Computed values

Crystal	System	Functional	Result
H atom in an interstitial site of the asymmetric 70° (10 -6 -4 1)/(8 -6 -2 -9) GB in hcp Ru	site no. 14 of 112 in order of increasing energy from a machine-learning potential, 0.99 solutes per nm²	r²SCAN	shortest H-Ru distance 1.86 Å; Bader charge of the H solute -0.21 e; Voronoi volume of the H solute 8.9 Å³
interstitial H at the Σ3 (112)[1-10] symmetric tilt grain boundary in CsCl-type RuAl	2.29 solute atoms per nm²	r²SCAN	shortest H-Ru distance 1.80 Å; shortest H-Al distance 2.03 Å; Bader charge of the H solute -0.45 e; expansion normal to the boundary, relative to the clean one 0.04 Å